{"compound": "rhombohedral Ni6Fe", "space_group": "R-3, rhombohedral", "method": "EAM (force field)", "volume [Å³ per atom]": 10.7}